Simulation summary

Compound	Case	Theory	Remark	Quadrupole coupling C_Q of ⁶⁷Zn [MHz]
amorphous indium-zinc oxide (1:2 In:Zn)	Zn atom (bonded to 4 O; 3.76 Å from the defect) at an O vacancy with one H 2.9 Å away (charge -1; as H on metal; the missing O was bonded to 4 Zn; the metals nearest to the vacant site are Zn at 1.5 Å, Zn at 1.6 Å, Zn at 1.8 Å, Zn at 2.3 Å and Zn at 3.2 Å)	LAK on r2SCAN geometries	such values missed their lab check; a learned potential made the glass; it may ionize in a larger cell; metals trap two of the electrons, and in HSE06 such forms are almost never as stable as charge +1	13.5